According to HSE06, a Si vacancy near the interface of Al2O3 on Si(001) (3.0 Å into the Si from interface 2, the lower (001) face of Si against Al2O3, at a site bonded to 4 Si, Fermi level at the VBM of Si, against Si) (remark: one site in one model; not checked against measurements) has a ΔE_f, charge state +2 of 4.53 eV and a ΔE_f, charge state -1 of 4.99 eV.